First-principles data

monoclinic Sn<sub>2</sub>Si<sub>3</sub> (tin silicide) in Cm was studied in r2SCAN meta-GGA, where its ⟨d⟩ from the Sn site to its 4 NNs equals 2.678 Å.
monoclinic Sn<sub>3</sub>ZnO<sub>4</sub> (tin zinc oxide) in Pm was studied in r2SCAN meta-GGA (remark: doubtful: the result may have an error that comes from the set-up or the analysis), where its ⟨d⟩ from the Sn site to its 4 NNs equals 2.380 Å.
monoclinic MgSnHg<sub>2</sub>S<sub>4</sub> (magnesium tin mercury sulfide) in Cm was studied in DFT (PBEsol), where its ⟨d⟩ from the Sn site to its 4 NNs equals 2.740 Å.
Within r2SCAN meta-GGA, monoclinic Ge<sub>4</sub>Sn in C2/m is found to have a ⟨d⟩ from the Sn site to its 4 NNs of 2.629 Å.
monoclinic Ti<sub>2</sub>Sn<sub>2</sub>O<sub>7</sub> (titanium tin oxide) in C2/m was studied in DFT (PBEsol), where its ⟨d⟩ from the Sn site to its 4 NNs equals 2.070 Å.